r2SCAN run on LaNi6Ge4(20-21) surface in P-6m2, #187 (remark: on the NiGe side of (20−21), with the saddle 0.45 eV below the gas) finished: r2SCAN activation energy for H2O dissociation from the gas phase = 0.00 eV
HSE06 run on Rb2AgVSe4 in Fddd, #70 finished: computed VBM–CBM gap = 1.97 eV
r2SCAN run on Ba2Nb5O9(1 0 0) surface in P4/mmm, #123 finished: surface energy per unit area = 1.33 J/m2
r2SCAN run on KNiCu5AlAs2 in R3m, #160 finished: modulus of rigidity (G) = 31 GPa, elastic modulus = 81 GPa
r2SCAN run on Hf2CN in R-3m, #166 finished: volumetric mass density = 13.20 g/cc, cohesive energy per atom = 7.90 eV atom⁻¹, DOS at the Fermi level = 0.219 per eV per atom
r2SCAN run on Mg9Zn8Mn8O25 in I4/mmm finished: net spin moment = 0.00 Bohr magnetons per atom
r2SCAN run on AgTaO3 in R-3 finished: bulk modulus B = 111 GPa
r2SCAN+rVV10 run on sulvanite-type Cu3TaTe4 finished: modulus of rigidity (G) = 25 GPa, elastic modulus = 61 GPa
the study of doping limits (r2SCAN+rVV10, against HSE06's band edges) run on Pb3Mg2Se5 in R-3m, #166 finished: p-type Fermi-level pinning energy above the valence-band maximum = -0.97 eV, n-type Fermi-level pinning position below the conduction band edge = 0.33 eV
r2SCAN run on cubic ZrW2O8 in P213, #198 finished: computed VBM–CBM gap = 4.16 eV [experiment: band gap = 4.0 eV (powder)]
r2SCAN run on Co7AlO12 in R-3 finished: modulus of rigidity (G) = 168 GPa, elastic modulus = 419 GPa
r2SCAN+rVV10 run on Ba3Sc8In3S16(0001) surface in R-3m, #166 finished: surface energy per unit area = 0.20 J/m2
r2SCAN run on CsThRu4As4 in P4/mmm, #123 finished: specific surface energy of the easiest face in its most favourable termination = 0.33 J/m2
r2SCANh run on Ca7PtGa16Se16S16 in P2, #3 finished: computed VBM–CBM gap = 2.63 eV
the study of a defect (r2SCAN+rVV10, against HSE06's band edges) run on Zn2TeSe in R3m, interstitial H finished: E_form (mid-gap Fermi level, growth conditions favoring the defect) = 2.20 eV
r2SCAN run on LiTb4Ni in P4/mcc finished: atomic volume = 26.4 Å³ per atom
r2SCAN run on Sr3LaBiSe3 in I-43m, #217 finished: modulus of rigidity (G) = 29 GPa, elastic modulus = 72 GPa
HSE06, as a correction to r2SCAN+rVV10 run on MgCdTe2(0 0 1) surface in P-4m2, #115 finished: HSE06 ionization potential of the most stable surface = 5.95 eV, electron affinity (EA) from the HSE06 hybrid functional = 3.99 eV
r2SCAN run on Cu6CdAl8ThO24 in Pm-3, #200, neutral V_O finished: change in net spin moment caused by a single vacancy = 2 μB
r2SCAN+rVV10 run on Rb7Ce3EuGdS12 in P2, #3 (remark: the magnetic order is undecided) finished: largest local moment = 6.97 μB, net magnetization = 0.23 T, magnitude of the spin polarisation P at the Fermi energy = 100 %, energy change from FM to the most stable non-FM ordering = 0.0 meV per magnetic atom
r2SCAN run on Ba4SrAs4 in Cmce, #64 finished: volumetric mass density = 5.06 g/cc, energy relative to competing phases = 1 meV per atom, cohesive energy per atom = 3.74 eV atom⁻¹
r2SCAN run on Ba2ZrNbO6 in R-3, #148, neutral V_Zr finished: change in net spin moment caused by a single vacancy = 0.00 μB
r2SCAN+rVV10 run on wurtzite InN finished: modulus of rigidity (G) = 56 GPa, elastic modulus = 148 GPa
r2SCAN+rVV10 run on Pd2Nb5W2N6 in R3m finished: volumetric mass density = 10.77 g/cc, energy relative to competing phases = 29 meV per atom, cohesive energy per atom = 6.89 eV atom⁻¹, DOS at the Fermi level = 0.21 per eV per atom
r2SCAN run on MgSi2O5 in Ima2, #46 finished: volumetric mass density = 2.76 g/cc, cohesive energy per atom = 6.16 eV atom⁻¹
r2SCAN+rVV10 run on K2PbSnBr2Cl4 in P21/c, (112) surface (remark: perhaps lowered by a distortion) finished: surface energy per unit area = 0.21 J/m2
r2SCAN run on CoAl3(10-10) surface in P63/mmc, #194, spin-paired calculation finished: work function = 3.84 eV
r2SCAN run on Cs6W2O9 in Fm-3m, #225 finished: bulk modulus B = 23 GPa
r2SCAN run on Na3Mg2NbO6 in C2/m finished: volumetric mass density = 3.90 g/cc, energy relative to competing phases = 18 meV per atom, cohesive energy per atom = 5.11 eV atom⁻¹
HSE06 run on La2Hf3O9 in P-3c1, #165 finished: computed VBM–CBM gap = 5.69 eV
r2SCAN run on Ti4CoBe3 in R-3m, (01-12) surface finished: work function = 3.88 eV
r2SCAN+rVV10 run on RbLi2Bi2SbSe3S3 in C2/m finished: ΔHf = -0.82 eV atom⁻¹